First-principles data

One Kr atom in low-density amorphous SiO2 network (bottleneck geometry for a single cell: centre to nearest atom of the empty glass 2.58 Å, ring composition 9 Si and 9 O, shortest guest–glass separation Kr···O 2.88 Å) was studied in r2SCAN+rVV10 (remark: the glass is a bond-switching model), where its length of the hop over the barrier equals 5.5 Å, its largest net move of an atom of the glass in the hop over the barrier equals 0.0 Å, its barrier of that single hop from its shallower side (at coarser settings) equals 0.45 eV and its barrier of that single hop from its deeper side (at coarser settings) equals 0.47 eV. Within r2SCAN+rVV10, one CO molecule in porous organosilicate glass (SiCOH) with a CH3:Si ratio of 2:3 (Si27C18O45H54 model) (diffusion bottleneck in a single cell, its center 2.83 Å from the closest atom of the guest-free glass, closest contact d(C–H) = 2.77 Å) (remark: the glass is a bond-switching model; the top is approximate, as no saddle converged) is found to have a length of the hop over the barrier of 2.1 Å, a largest net move of an atom of the glass in the hop over the barrier of 0.2 Å, a barrier of that single hop from its shallower side (at coarser settings) of 0.00 eV and a barrier of that single hop from its deeper side (at coarser settings) of 0.05 eV. Within r2SCAN+rVV10, one CH4 molecule in amorphous organosilicate dielectric (SiCOH) with a CH2 bridge fraction of 0.25 (model composition Si32C16O48H32) (at the bottleneck of one cell, ring of 11 Si, 5 C and 6 O atoms, centered 1.43 Å from the nearest atom of the unperturbed glass, shortest contact H–H 1.79 Å) (remark: the glass is a bond-switching model) is found to have a length of the hop over the barrier of 7.7 Å, a largest net move of an atom of the glass in the hop over the barrier of 0.1 Å, a barrier of that single hop from its shallower side (at coarser settings) of 1.60 eV and a barrier of that single hop from its deeper side (at coarser settings) of 1.60 eV. Within r2SCAN+rVV10, one Kr atom in hydrogenated amorphous carbon (a-C:H) with 36% H (modelled as C96H54) (at one cell's bottleneck, in a ring of 24 C atoms, centred 1.75 Å from the nearest atom of the undisturbed glass, closest contact Kr to H 2.17 Å) (remark: the glass is a bond-switching model) is found to have a length of the hop over the barrier of 4.7 Å, a largest net move of an atom of the glass in the hop over the barrier of 0.5 Å, a barrier of that single hop from its shallower side (at coarser settings) of 1.55 eV and a barrier of that single hop from its deeper side (at coarser settings) of 2.39 eV. Within r2SCAN+rVV10, one He atom in amorphous carbon-doped silicon oxide (SiCOH) with a methyl/Si molar ratio of unity (represented by Si22C22O33H66) (diffusion bottleneck in a single cell, its center 1.73 Å from the closest atom of the guest-free glass, closest contact d(He–H) = 2.23 Å) (remark: the glass is a bond-switching model) is found to have a length of the hop over the barrier of 4.9 Å, a largest net move of an atom of the glass in the hop over the barrier of 0.3 Å, a barrier of that single hop from its shallower side (at coarser settings) of 0.08 eV and a barrier of that single hop from its deeper side (at coarser settings) of 0.09 eV. One Ne atom in a-SiO2 (1 OH per 6 Si, Si36O75H6 supercell) (bottleneck of one cell, ring atoms: 13 Si and 13 O, center to nearest atom of unperturbed glass: 1.86 Å, shortest contact: 2.26 Å for Ne–H) was studied in r2SCAN+rVV10 (remark: the glass is a bond-switching model; the top is approximate, as no saddle converged), where its length of the hop over the barrier equals 3.4 Å, its largest net move of an atom of the glass in the hop over the barrier equals 0.6 Å, its barrier of that single hop from its shallower side (at coarser settings) equals 0.02 eV and its barrier of that single hop from its deeper side (at coarser settings) equals 0.25 eV. Within r2SCAN+rVV10, one He atom in amorphous silicon oxycarbide with 9% C and no H (modelled as Si42C10O64) (at one cell's bottleneck, in a ring of 10 Si, 1 C and 9 O atoms, centred 2.34 Å from the nearest atom of the undisturbed glass, closest contact He to O 2.38 Å) (remark: the glass is a bond-switching model) is found to have a length of the hop over the barrier of 4.7 Å, a largest net move of an atom of the glass in the hop over the barrier of 0.0 Å, a barrier of that single hop from its shallower side (at coarser settings) of 0.15 eV and a barrier of that single hop from its deeper side (at coarser settings) of 0.16 eV. Within r2SCAN+rVV10, one NO molecule in BPSG with an atomic ratio B:P:Si = 3:2:14 (modeled as Si28B6P4O75) (bottleneck in one cell, ring of 5 Si + 3 B + 2 P + 10 O, center 1.93 Å from the closest atom of the pristine glass, closest contact d(N–O) = 2.33 Å) (remark: the glass is a bond-switching model; the search can miss sites where the gas takes an electron or reacts) is found to have a length of the hop over the barrier of 2.9 Å, a largest net move of an atom of the glass in the hop over the barrier of 0.9 Å, a barrier of that single hop from its shallower side (at coarser settings) of 0.39 eV and a barrier of that single hop from its deeper side (at coarser settings) of 0.41 eV. Within r2SCAN+rVV10, one HF molecule in P2O5-SiO2 glass with an atomic ratio Si:P of 8:1 (model composition Si32P4O74) (diffusion bottleneck in a single cell, its center 2.12 Å from the closest atom of the guest-free glass, closest contact d(H–O) = 1.96 Å) (remark: the glass is a bond-switching model; a lower path may be missing) is found to have a length of the hop over the barrier of 1.2 Å, a largest net move of an atom of the glass in the hop over the barrier of 0.4 Å, a barrier of that single hop from its shallower side (at coarser settings) of 0.04 eV and a barrier of that single hop from its deeper side (at coarser settings) of 0.61 eV. One Ar atom in amorphous GeS2 network (bottleneck geometry for a single cell: centre to nearest atom of the empty glass 2.43 Å, ring composition 9 Ge and 9 S, shortest guest–glass separation Ar···S 3.12 Å) was studied in r2SCAN+rVV10 (remark: a learned potential made the glass; the top is approximate, as no saddle converged), where its length of the hop over the barrier equals 5.0 Å, its largest net move of an atom of the glass in the hop over the barrier equals 0.5 Å, its barrier of that single hop from its shallower side (at coarser settings) equals 0.12 eV and its barrier of that single hop from its deeper side (at coarser settings) equals 0.58 eV. One H2 molecule in amorphous Al2O3 network (bottleneck geometry for a single cell: centre to nearest atom of the empty glass 1.77 Å, ring composition 5 Al and 5 O, shortest guest–glass separation H···O 1.76 Å) was studied in r2SCAN+rVV10 (remark: a learned potential made the glass), where its length of the hop over the barrier equals 3.5 Å, its largest net move of an atom of the glass in the hop over the barrier equals 0.5 Å, its barrier of that single hop from its shallower side (at coarser settings) equals 0.31 eV and its barrier of that single hop from its deeper side (at coarser settings) equals 1.55 eV. One H2O molecule in amorphous Si2N2O network (at one supercell's bottleneck, ringed by 6 Si, 3 N and 3 O atoms and centred 1.4 Å from the nearest atom of the empty host, with a closest H–O contact of 1.47 Å) was studied in r2SCAN+rVV10 (remark: a learned potential made the glass; for the intact gas, which may also react with the glass), where its length of the hop over the barrier equals 6.6 Å, its largest net move of an atom of the glass in the hop over the barrier equals 0.4 Å, its barrier of that single hop from its shallower side (at coarser settings) equals 4.16 eV and its barrier of that single hop from its deeper side (at coarser settings) equals 5.00 eV. One Ar atom in a-SiN:H with 20 at.% H (Si44N62H26 model) (bottleneck of one cell, ring atoms: 7 Si and 7 N, center to nearest atom of unperturbed glass: 1.72 Å, shortest contact: 2.33 Å for Ar–H) was studied in r2SCAN+rVV10 (remark: the glass is a bond-switching model; bonds of the glass change), where its length of the hop over the barrier equals 5.9 Å, its largest net move of an atom of the glass in the hop over the barrier equals 0.9 Å, its barrier of that single hop from its shallower side (at coarser settings) equals 1.55 eV and its barrier of that single hop from its deeper side (at coarser settings) equals 2.24 eV. One He atom in amorphous HfSiO4 (at one cell's bottleneck, in a ring of 4 Hf, 2 Si and 6 O atoms, centred 2 Å from the nearest atom of the undisturbed glass, closest contact He to O 2.29 Å) was studied in r2SCAN+rVV10 (remark: a learned potential made the glass), where its length of the hop over the barrier equals 2.8 Å, its largest net move of an atom of the glass in the hop over the barrier equals 0.1 Å, its barrier of that single hop from its shallower side (at coarser settings) equals 0.09 eV and its barrier of that single hop from its deeper side (at coarser settings) equals 0.23 eV. Within r2SCAN+rVV10, one Cl2 molecule in amorphous Si4O5N2 network (at one supercell's bottleneck, ringed by 6 Si, 1 N and 5 O atoms and centred 1.95 Å from the nearest atom of the empty host, with a closest Cl–O contact of 2.65 Å) (remark: a learned potential made the glass; for the intact gas, which may also react with the glass) is found to have a length of the hop over the barrier of 8.6 Å, a largest net move of an atom of the glass in the hop over the barrier of 0.2 Å, a barrier of that single hop from its shallower side (at coarser settings) of 2.11 eV and a barrier of that single hop from its deeper side (at coarser settings) of 3.02 eV. One triplet O2 molecule in amorphous SiBCN network in which 8% of the atoms are hydrogen (simulation cell Si28B24N54C8H10) (one cell's bottleneck, ring composition 2 Si, 5 B, 2 C, 5 N, center 1.31 Å from the nearest unperturbed host atom, shortest guest–host distance 1.96 Å (O–H)) was studied in r2SCAN+rVV10 (remark: the glass is a bond-switching model; the search can miss sites where the gas takes an electron or reacts; for the intact gas, which may also react with the glass), where its length of the hop over the barrier equals 5.1 Å, its largest net move of an atom of the glass in the hop over the barrier equals 0.6 Å, its barrier of that single hop from its shallower side (at coarser settings) equals 0.19 eV and its barrier of that single hop from its deeper side (at coarser settings) equals 1.68 eV. One He atom in amorphous AlN network (bottleneck geometry for a single cell: centre to nearest atom of the empty glass 1.12 Å, ring composition 5 Al and 5 N, shortest guest–glass separation He···N 2.02 Å) was studied in r2SCAN+rVV10 (remark: a learned potential made the glass; bonds of the glass change), where its length of the hop over the barrier equals 2.6 Å, its largest net move of an atom of the glass in the hop over the barrier equals 1.1 Å, its barrier of that single hop from its shallower side (at coarser settings) equals 0.18 eV and its barrier of that single hop from its deeper side (at coarser settings) equals 1.54 eV. Within r2SCAN+rVV10, one He atom in amorphous Nb2O5 network (bottleneck geometry for a single cell: centre to nearest atom of the empty glass 1.95 Å, ring composition 6 Nb and 6 O, shortest guest–glass separation He···O 2.25 Å) (remark: a learned potential made the glass) is found to have a length of the hop over the barrier of 5.4 Å, a largest net move of an atom of the glass in the hop over the barrier of 0.2 Å, a barrier of that single hop from its shallower side (at coarser settings) of 0.31 eV and a barrier of that single hop from its deeper side (at coarser settings) of 0.55 eV. One H2O molecule in amorphous silicon oxyfluoride (SiOF) whose F atomic fraction is 7% (represented by Si36F8O68) (bottleneck geometry for a single cell: centre to nearest atom of the empty glass 2.08 Å, ring composition 7 Si and 7 O, shortest guest–glass separation H···O 2.17 Å) was studied in r2SCAN+rVV10 (remark: the glass is a bond-switching model; one of the path's saddles is unconfirmed, so the barrier may be too low), where its length of the hop over the barrier equals 3.9 Å, its largest net move of an atom of the glass in the hop over the barrier equals 0.5 Å, its barrier of that single hop from its shallower side (at coarser settings) equals 0.12 eV and its barrier of that single hop from its deeper side (at coarser settings) equals 0.56 eV. Within r2SCAN+rVV10, one H2O molecule in hydrogenated amorphous silicon carbon nitride (SiCN:H) with 39 at.% H (model composition Si36N22C28H54) (diffusion bottleneck in a single cell, its center 2.03 Å from the closest atom of the guest-free glass, closest contact d(H···H) = 1.46 Å) (remark: the glass is a bond-switching model; for the intact gas, which may also react with the glass) is found to have a length of the hop over the barrier of 2.2 Å, a largest net move of an atom of the glass in the hop over the barrier of 0.3 Å, a barrier of that single hop from its shallower side (at coarser settings) of 0.00 eV and a barrier of that single hop from its deeper side (at coarser settings) of 0.13 eV. Within r2SCAN+rVV10, one Cl2 molecule in organosilicate glass (SiCOH) with one methyl group to three Si (modelled as Si30C10O55H30) (at one cell's bottleneck, centred 1.67 Å from the nearest atom of the undisturbed glass, closest contact Cl to H 2.56 Å) (remark: the glass is a bond-switching model; the top is approximate, as no saddle converged) is found to have a length of the hop over the barrier of 2.9 Å, a largest net move of an atom of the glass in the hop over the barrier of 1.8 Å, a barrier of that single hop from its shallower side (at coarser settings) of 0.10 eV and a barrier of that single hop from its deeper side (at coarser settings) of 0.20 eV. One H2 molecule in Si44O66 model of amorphous SiOₓ with x = 1.5 (bottleneck geometry for a single cell: centre to nearest atom of the empty glass 2.29 Å, ring composition 7 Si and 7 O, shortest guest–glass separation H···O 2.36 Å) was studied in r2SCAN+rVV10 (remark: the glass is a bond-switching model), where its length of the hop over the barrier equals 6.0 Å, its largest net move of an atom of the glass in the hop over the barrier equals 0.1 Å, its barrier of that single hop from its shallower side (at coarser settings) equals 0.37 eV and its barrier of that single hop from its deeper side (at coarser settings) equals 0.40 eV.